Calculated properties

* wurtzite GaN in P63mc, Li on Ga's site next to P on N's site, charge +1, spin 1/2, about C1 symmetry, nucleus: Ga with 3 N at 1.88 to 1.90 Å, 2.94 Å from the atom with the most spin: HSE06 (remark: this charge is never the stable one) ⁶⁹Ga quadrupolar coupling constant CQ 93.8 MHz, asymmetry of the EFG tensor 0.11, net unpaired spin inside the atomic Voronoi polyhedron 0.031 electrons, p-projected spin magnetization within the atom's PAW sphere 0.009 electrons, Nd↑ − Nd↓ in the atom's PAW sphere 0.003 electrons